We ran HSE06 on Pb₄(CO₃)Br₆·H₂O in P2₁/m, #11 and found that its theoretical Eg is 3.89 eV. We ran r2SCANh on ordered Cd₀.₁₂₅Zn₀.₈₇₅O₂ in R3̄, #148 and found that its theoretical Eg is 3.88 eV. When Ca2IrO5 in Pnma is calculated with HSE06, the theoretical Eg is 1.85 eV. We ran r2SCAN+rVV10 on PbBiSe₂F in P4/nmm, #129 and found that its theoretical Eg is 1.05 eV. When Ba2CaO3 in P-3m1 is calculated with PBE0, the theoretical Eg is 4.40 eV. When CsBrF in I4/mmm, #139 is calculated with HSE06+D3, the theoretical Eg is 4.04 eV. When MgCdSn2(SO4)6 in R3 is calculated with r2SCANh, the theoretical Eg is 4.73 eV. When Sr₃Bi₂Te₂S₄ in R3̄m, #166 is calculated with HSE06, the theoretical Eg is 1.56 eV. We ran r²SCAN on Sr2Cu3 in Cmcm and found that its theoretical Eg is 0.00 eV. We ran HSE06 on KBaBiWO₆ in F4̄3m, #216 and found that its theoretical Eg is 3.03 eV. We ran r²SCAN on Sr5Sn3 in I4/mcm and found that its theoretical Eg is 0.00 eV. We ran r²SCAN on NbCoGe in Pnma and found that its theoretical Eg is 0.00 eV. When BaNdMn2O5 in P4/mmm is calculated with r²SCAN (remark: 4f levels left out), the theoretical Eg is 0.00 eV. We ran r²SCAN on RbIn11(PF6)12 in P-3m1 and found that its theoretical Eg is 5.00 eV. We ran r²SCAN on CuTe8S7O32 in P1 and found that its theoretical Eg is 1.73 eV. When CsDySiS₄ in P2₁2₁2₁, #19 is calculated with HSE06 (remark: 4f levels left out), the theoretical Eg is 3.96 eV. We ran HSE06 on CaAl₂Br₈ in C2/m, #12 and found that its theoretical Eg is 5.25 eV. We ran HSE06 on BiPt₂O₄ in P1̄, #2 and found that its theoretical Eg is 0.00 eV. We ran r2SCAN+rVV10 on molybdenum(III) sulfide (Mo₂S₃) in P2₁/m, #11 and found that its theoretical Eg is 0.00 eV. When Lu₆ZnIn₅O₁₈ in Cm, #8 is calculated with r2SCANh, the theoretical Eg is 0.83 eV. When Sc₇Al₈TaF₄₈ in P1̄, #2 is calculated with HSE06, the theoretical Eg is 2.21 eV. When CsSnSe3 in P-1 is calculated with DD-r2SCANH with spin-orbit coupling, the theoretical Eg is 2.31 eV. We ran r2SCAN+rVV10 on SrSb2S4 in P21/c and found that its theoretical Eg is 1.66 eV. When BaLaSn in I4/mmm, #139 is calculated with r2SCAN+rVV10, the theoretical Eg is 0.00 eV.